Calculated properties

When gaseous Ru(CO)3(tBu-dad) (name: tricarbonyl(1,4-di-tert-butyl-1,4-diazabutadiene)ruthenium) is calculated with ωB97X-D3(BJ), the N-Ru-N angle is 79 degrees.